Calculated properties

GaPt₆Nb (P4/mmm), neutral missing Ga atom (v_{Ga}), 32-atom supercell, elemental reference states | PET-OMAD-S (machine-learned potential) | formation enthalpy 1.89 eV